Computed values

crystal & case & functional & remark & net atomic charge of the reacting Si in the TS from Bader analysis [e] & net atomic charge of the reacting O in the TS from Bader analysis [e] & net atomic charge of the reacting C in the TS from Bader analysis [e] & net atomic charge of the reacting F in the TS from Bader analysis [e] \\
\hline
α-cristobalite SiO2(101) with 4.9 single silanols per nm² & etch step (*O)2SiF2 + CF4(g) → (*O)SiF3 + *OCF3 (CF4 breaking the Si-O back bond; once the site has reacted with 1 HF), 1.63 nm² cell & r²SCAN+rVV10 & charges from the smooth valence density & 3.30 & -1.55 & 2.60 & -0.81 \\